According to SCAN, rhombohedral Pb$_2$AlNaO$_6$ in R3, rhombohedral has an electron band mass of 0.28 m₀.

At the G0W0+BSE level, SrMgO2 in P4/nmm (on the lattice of BaMgO2) shows a n(589 nm) with excitonic effects of 1.947.

According to GGA-PBEsol, trigonal Au$_2$ScYGe$_2$ in P3m1, trigonal has a modulus of rigidity (Hill average) of 53.08 GPa, a Young's modulus (Voigt–Reuss–Hill average) of 137.1 GPa, a C11 of 199.7 GPa, a C12 of 109.0 GPa, a C13 of 62.55 GPa and a C33 of 145.8 GPa.

At the mBEEF level, orthorhombic ZnMgNaKP$_2$ in Pmm2, orthorhombic shows a mixing energy relative to KNaMg$_2$P$_2$ and KNaZn$_2$P$_2$ in the P4mm structure of -7.956 meV atom⁻¹.

At the r²SCAN level, rhombohedral PbNaSeI in R3m, rhombohedral shows a V/N of 31.8 Å³ per atom.

At the HSE level, BaCaPdCd in R3m shows a formation energy from the elements of -0.45 eV atom⁻¹.

According to LAK, BaPdGeSi₂ in No. 107 has a density of states within about 0.2 eV of the Fermi energy of 0.372 states/eV per atom.

At the PBEsol+SOC level, tetragonal CoMoEuP$_2$ in I$\bar{4}$m2, tetragonal shows a magnetic moment per atom of 1.35 μB per atom.

According to MACE-MPA-0 (machine-learned potential), tetragonal AlMn in P4/mmm, tetragonal (at 5 GPa) (remark: without LO-TO splitting) has a maximum zone-center phonon frequency (no LO-TO splitting) of 287 1/cm.

According to r2SCAN+SOC, FePd in I41/amd has a density of states within about 0.2 eV of the Fermi energy of 0.913 states/eV per atom, a maximum spin magnetic moment on a single atom of 3.230 Bohr magnetons and a largest orbital moment magnitude on any atom of 0.048 Bohr magnetons. When FePd (CuAu (L1_0) type, ordered, P4/mmm) is measured, the ordered moment is 2.9 μB (for Fe, extrapolated to 0 K, neutron diffraction and magnetization).

At the GGA-PBEsol level, CaGe in Cmcm (+3% biaxial strain in the (001) plane) (remark: doubtful) shows a ⟨v$_F$⟩ of 3.774 10⁵ m/s.

According to HSE, tetragonal PdMoNb in P4/nmm, tetragonal has a V/N of 16.0 Å³ per atom.

At the WC level, orthorhombic Zn$_3$CdO$_4$ in Amm2, orthorhombic (remark: doubtful: the gap is so narrow that the bands may be inverted) shows an electron band mass of 0.09 m₀.

According to HLE17, Sn₄SSeTe₂ in Pm, monoclinic has a directionally averaged hole effective mass (harmonic mean) of 0.299 m₀.

At the r²SCAN level, tetragonal YLa$_2$Ag in P4mm, tetragonal shows a V/N of 31.0 Å³ per atom.

At the TASK level, monoclinic AlAuS$_2$ in C2/c, monoclinic shows an electron band mass of 0.33 m₀.

According to r2SCAN+SOC, orthorhombic GaZnHfMg in Pmmm, orthorhombic (+0.75% biaxial strain in the (010) plane) has a V/N of 17.5 Å³ per atom.

At the GGA-PBEsol level, Ba3In2As4 in C2/m (remark: without LO-TO splitting) shows a maximum zone-center phonon frequency (no LO-TO splitting) of 188 1/cm.

According to r²SCAN, rhombohedral In$_7$P$_2$As$_3$Sb$_2$ in R3m, rhombohedral (remark: without LO-TO splitting) has a maximum zone-center phonon frequency (no LO-TO splitting) of 315 1/cm.

At the LDA level, cubic TaCu$_3$Te$_4$ in P$\bar{4}$3m, cubic (remark: doubtful: it includes the strain energy of another functional's geometry) shows a formation energy from the elements of -0.15 eV atom⁻¹.

At the r2SCAN+SOC level, W3Fe in Fm-3m (remark: not the ground state) shows a magnetic moment per atom of 0.55 μB per atom.

According to r2SCAN+D3(BJ), monoclinic MoTa$_2$CN$_2$ in Pm, monoclinic has a density of states within about 0.2 eV of the Fermi energy of 0.162 states/eV per atom.

According to r²SCAN, NaAuO2 in Cmcm has a V/N of 14.6 Å³ per atom.

At the GGA-PBEsol level, AgInGeS4 in I-4 shows a direction-averaged optical dielectric constant of 6.727 and a zero-frequency electronic refractive index (directional average) of 2.594.

According to SG4, rhombohedral Hg$_4$Se$_3$Te in R3m, rhombohedral (+2.4% biaxial strain in the (11-20) plane) (remark: without LO-TO splitting) has a maximum zone-center phonon frequency (no LO-TO splitting) of 165 1/cm.

According to GGA-PBEsol, cubic Zn$_3$SrO$_4$ in Pm$\bar{3}$m, cubic has a bulk modulus K of 141 GPa.

According to HSE, orthorhombic AlIrS in Pmn2$_1$, orthorhombic (on the lattice of IrGaS) has a calculated min. direct gap of 1.588 eV.

According to HSE, cubic Ag$_3$Pd in Pm$\bar{3}$m, cubic (remark: doubtful) has a density of states within about 0.2 eV of the Fermi energy of 0.211 states/eV per atom.

At the r²SCAN level, trigonal Ag$_2$KCsTe$_2$ in P$\bar{3}$m1, trigonal (on the lattice of CsKNa2Te2) (remark: without LO-TO splitting) shows a maximum zone-center phonon frequency (no LO-TO splitting) of 143 1/cm.

At the GGA-PBEsol level, trigonal In$_3$P$_2$Sb in P3m1, trigonal shows a C44 of 22.58 GPa, a Poisson's ratio (Hill) of 0.304, a Vickers hardness (empirical model) of 3.790 GPa, a polycrystalline P-wave velocity of 4.157 km s⁻¹, a v$_t$ (polycrystal) of 2.204 km s⁻¹ and a θ$_D$^el of 240.7 K.

According to vdW-DF-C09, tetragonal InAg$_3$Mg$_4$ in P4/mmm, tetragonal has a formation energy from the elements of -0.20 eV atom⁻¹.

According to r²SCAN, Cd6MgSe3Te4 in R3m has a V/N of 32.2 Å³ per atom.